First-principles data

1. amorphous SiO2 with 4.1 OH/nm², reaction Ru(tmm)(CO)3 → Ru(tmm)(CO)2* + CO (Ru(tmm)(CO)3 = tricarbonyl(trimethylenemethane)ruthenium) at a full inhibitor layer of trimethoxy(propyl)silane (bound by Si(nPr)(OMe)3 + H* → SiC5H13O2* + CH4O; 2.8 per nm²), less one molecule per cell,, 1.45 nm² cell: rev-vdW-DF2//r2SCAN+rVV10 (remark: not checked against measurements; an unconfirmed saddle; one patch of a glass that a learned potential made; the slab has a lower form) transition-state energy referenced to the reactants at infinite separation 1.22 eV, activation barrier from the adsorbed state 1.99 eV, E_TS(inhibited) − E_TS(uninhibited), each at its best site 0.13 eV
2. unsupported (001) thin film of β-phase (C2/m) Ga2O3 with a thickness of 6 cation layers, indexed on a 12.2 × 3.0 × 5.8 Å cell, 2×1 cell, with 4 H2O taken up on each face per 37 Å² cell: r2SCAN+rVV10 (remark: not checked against measurements) surface stress along the 6.08 Å cell edge (tensile positive) 0.44 N/m, surface stress τ transverse to the 6.08 Å unit-cell edge (τ > 0 tensile) 0.14 N/m, absolute shear surface stress along the 6.08 Å lattice vector 0.19 N/m
3. *IrF4 → *IrF3 + *F over Ir(111): harmonic transition-state theory on optB88-vdW//rev-vdW-DF2 (remark: the same calculation in rev-vdW-DF2 missed its lab check on barriers) log10 of the rate constant of the forward reaction in s⁻¹ at 200 °C 8.9, log10 of the rate constant of the forward reaction in s⁻¹ at 300 °C 9.5, log10 of the rate constant of the forward reaction in s⁻¹ at 400 °C 9.9, lg(k_rev/s⁻¹) at 300 °C, site-normalised, unit coverages 4.9
4. hexagonal calcium nickel silicide CaNi2Si (P63/mmc), (0001) top surface, current in that plane and perpendicular to [11-20], single crystal with fully diffuse surfaces: r2SCAN + a Boltzmann size-effect model (remark: not checked against measurements; its bulk resistivity comes from a calculation that missed its lab check) square-wire resistivity at 295 K and 5 nm linewidth 18.3 μΩ·cm, square-wire resistivity at 295 K and 10 nm linewidth 13.6 μΩ·cm, square-wire resistivity at 295 K and 20 nm linewidth 11.0 μΩ·cm
5. amorphous InGaZnO4 of low density (5.53 g/cm³), O atom (neighbours In at 2.07 Å (which has 6 O), In at 2.10 Å (5 O), In at 2.12 Å (5 O); 2.43 Å from the defect) at an O vacancy (charge +2; the missing O was bonded to 2 In, 1 Ga and 1 Zn; nearest metals Zn at 2.2 Å, In at 2.5 Å, In at 2.6 Å, Ga at 3.0 Å and Ga at 3.3 Å), 1 eV broadening, energy scale calibrated to ZnO's measured peak: LAK with a full core hole on r2SCAN geometries (remark: such values missed their lab check; a learned potential made the glass; includes a lasting rearrangement of the glass) O K-edge onset energy (σ = 0.25 Mb) 530.72 eV, center of gravity of the O K-edge absorption from 528 to 548 eV 538.18 eV, oxygen K-edge absorption peak energy (1st of 2 peaks) 533.0 eV, energy of the 2nd of 2 maxima in the oxygen K-edge X-ray absorption spectrum 538.7 eV
6. deposition of WSi2(s) from W(CH3)6(g) and 4 SiH3Cl(g), releasing 2 SiCl2(g), 6 H2(g) and 6 CH3(g): optB88-vdW//rev-vdW-DF2 (remark: this method missed its lab check, putting depositions too far uphill) reaction energy without zero-point or thermal corrections 9.18 eV, free energy of reaction, ΔG_r, at 200 °C and a partial pressure of 1 bar for each gas 2.47 eV, free energy of reaction, ΔG_r, at 300 °C and a partial pressure of 1 bar for each gas 1.25 eV, free energy of reaction, ΔG_r, at 400 °C and a partial pressure of 1 bar for each gas 0.04 eV
7. OH/NH-covered β-Si3N4(0001), with 6.0 OH nm⁻² and 6.0 NH nm⁻², reaction Ru(tmm)(CO)3 → Ru(tmm)(CO)2* + CO (Ru(tmm)(CO)3 = tricarbonyl(trimethylenemethane)ruthenium), 1.50 nm² cell: rev-vdW-DF2//r2SCAN+rVV10 (remark: r2SCAN+rVV10 missed its lab check on barriers; the slab has a lower form) activation barrier from the adsorbed state 1.73 eV, transition-state energy referenced to the reactants at infinite separation 1.23 eV
8. the reaction SiClI2* → SiI2* + Cl* on Si-terminated C54-TiSi2(111): harmonic transition-state theory on rev-vdW-DF2 (remark: this method missed its lab check on barriers) log10 of the rate constant of the forward reaction in s⁻¹ at 200 °C 10.1, log10 of the rate constant of the forward reaction in s⁻¹ at 300 °C 10.6, log10 of the rate constant of the forward reaction in s⁻¹ at 400 °C 10.9, lg(k_rev/s⁻¹) at 300 °C, site-normalised, unit coverages 10.9
9. elementary step SiH2N(C(CH3)(NCH3))(CH3)* → H* + SiHN(C(CH3)(NCH3))(CH3)* over Si-terminated RhSi(011) (structure type MnP, b < a < c setting): harmonic transition-state theory on RPBE//rev-vdW-DF2 log10 of the rate constant of the forward reaction in s⁻¹ at 200 °C 11.2, log10 of the rate constant of the forward reaction in s⁻¹ at 300 °C 11.6, log10 of the rate constant of the forward reaction in s⁻¹ at 400 °C 11.8, lg(k_rev/s⁻¹) at 300 °C, site-normalised, unit coverages 10.5
10. gas-phase EI fragmentation pathway TiCl3(OAc) + e⁻ → TiCl2(OAc) + Cl⁺ + 2e⁻: r2SCAN-D4//ωB97X-D3(BJ) (remark: not checked against measurements) minimum energy thermochemically required for the reaction at 0 K 16.68 eV
11. the gas-phase ion-pair formation e⁻ + 1-C6H12 → nPr⁺ (rearranged) + allyl⁻ + e⁻, parent molecule: 1-hexene, allyl: allyl radical: CCSD(T)//ωB97X-D3(BJ) (remark: not checked against measurements) minimum energy thermochemically required for the reaction at 0 K 9.97 eV
12. freestanding TiO2 thin film with (100) surfaces and 4 cation layers derived from the orthorhombic α-PbO2-type structure (Pbcn), indexed on a 4.5 × 5.5 × 4.9 Å cell, bare: one-shot HSE06 on r2SCAN+rVV10 orbitals and geometries (remark: not checked against measurements) surface formation energy (mean of both faces) 1.27 J/m2
13. bare Pt(111), one impact of a neutral 6.8 eV Xe atom, incident at 45° from the normal, on a line that passes 1.61 Å from Pt at the top and 1.20 Å from Pt at the top, slab at 0 K, at the moment of the greatest force on the projectile: PBEsol on r2SCAN geometries (remark: not checked against measurements; one trajectory, not a mean) E_pot relative to the resting slab plus the isolated projectile 1.22 eV
14. reaction of [Ti(OH)4(H2O)2] with C6H6O2 in water to give [Ti(C6H4O2)(OH)2(H2O)2] and 2 H2O, ligand, in any protonation state: catecholate: ωB97M-V/SMD//B3LYP-D4 with 12 explicit outer waters plus a DLPNO-CCSD(T) correction found without them (remark: not checked against measurements, and ωB97M-V/SMD's mean absolute error on binding constants is 1.8 log units) log K at 25 °C 8.9
15. gas-phase dissociative electron attachment e⁻ + BCl2(OMe) → BCl2⁻ + OCH3: CCSD(T)//ωB97X-D3(BJ) (remark: not checked against measurements) minimum energy thermochemically required for the reaction at 0 K 4.43 eV
16. intermediate of the gas-phase ligand exchange TaF5 + Al(N(CH3)2)3 → Ta(N(CH3)2)F4 + Al(N(CH3)2)2F, singlet, with both the old and the new bonds: ωB97M-V//ωB97X-D3(BJ) (remark: not checked against measurements) enthalpy at 298 K with respect to the infinitely separated reactants -192.7 kJ mol⁻¹